Simulation summary

1. H-transfer step from adsorbed CH3NC to the Ru(0001) surface, CH3NC* → CH2NC* + H*: harmonic transition-state theory on RPBE//rev-vdW-DF2 log10 of the forward rate constant in s⁻¹ at 200 °C 3.7, log10 of the forward rate constant in s⁻¹ at 300 °C 5.2, log10 of the forward rate constant in s⁻¹ at 400 °C 6.3, log₁₀(k_−1/s⁻¹), reverse step, per site with θ = 1 for each reacting adsorbate, T = 300 °C 5.4
2. surface reaction N2H4(ads) + I(ads) → NH2NH(ads) + HI(ads) on Mo(321): harmonic transition-state theory on rev-vdW-DF2 (remark: this method missed its lab check on barriers) base-10 logarithm of the per-site forward rate constant in s⁻¹ at 200 °C and unit coverages -3.9, base-10 logarithm of the per-site forward rate constant in s⁻¹ at 300 °C and unit coverages -1.0, base-10 logarithm of the per-site forward rate constant in s⁻¹ at 400 °C and unit coverages 1.1, log₁₀(k_−1/s⁻¹), reverse step, per site with θ = 1 for each reacting adsorbate, T = 300 °C 9.6